Calculated properties

According to LAK on r²SCAN geometries, a Ga atom (neighbours O at 1.82, 1.84 and 1.88 Å; nearest metal Ga at 2.58 Å; 1.98 Å from the defect) with the most spin in its sphere at an O vacancy (charge +1; the missing O was bonded to 3 Ga; nearest metals Ga at 1.8 Å, Ga at 2.0 Å, Ga at 2.4 Å, Ga at 2.8 Å and Zn at 3.4 Å) in amorphous InGaZnO4 (cooled at 3 K/ps) (remark: a learned potential made the glass; this form is never the stable one in HSE06) has a site-projected s spin magnetisation (PAW sphere) of 0.083 electrons, a p-electron spin moment of the atom within its PAW sphere of 0.120 electrons and a d contribution to the atomic spin moment inside the PAW sphere of 0.010 electrons.